Task: estimate the QSGW with the vertex result for monoclinic Li5PO (#12).
Answer: bandgap E_g (QSGW + vertex) 3.16 eV and minimum vertical gap E_g,dir at the vertex-corrected QSGW level 3.47 eV

Q: What does r2SCAN give for CaC2-type LuC2 (#139)?
A: The modulus of rigidity (G) is 51 GPa and the Young's modulus is 135 GPa.

Q: What does PBE give for hexagonal Zr2FeCo3 (#194)?
A: The volume per atom is 14.0 Å³ per atom.

Q: What does r2SCAN give for La2CrH6 (Fm-3m)?
A: The heat of formation is -0.50 eV atom⁻¹.

Task: estimate the Slack's formula on r2SCAN+rVV10's elastic constants result for cubic Cs2BiIO6 (#225).
Answer: κ_L (Slack, 300 K) 6.7 W m-1 K-1

Q: What does HSE06 give for rhombohedral BaCa(CO3)2 (#146)?
A: The calculated band gap is 6.61 eV.

Task: estimate the r2SCAN+rVV10 result for tetragonal RbMn4As3 (#123).
Answer: volume per atom 22.2 Å³ per atom

Task: estimate the r2SCAN+rVV10 result for orthorhombic Cs2AuBr4 (#65).
Answer: density 4.92 g/cc, formation energy with respect to competing phases 45 meV/atom and cohesion energy 2.89 eV atom⁻¹

Task: estimate the HSE06 result for AgBI4 (I-4).
Answer: calculated band gap 3.83 eV

Task: estimate the HSE06 result for monoclinic WSb2O6 (#7).
Answer: heat of formation -1.66 eV atom⁻¹

Q: What does r2SCAN give for orthorhombic Ba2Pd2Pb (#43)?
A: The density is 7.94 g/cc, the formation energy with respect to competing phases is 27 meV/atom, the cohesion energy is 3.70 eV atom⁻¹ and the D(E_F) is 0.08 per eV per atom.

Task: estimate the HSE06 result for trigonal ScNbO3(TeO3) (#143).
Answer: magnetization M 0.00 μB/atom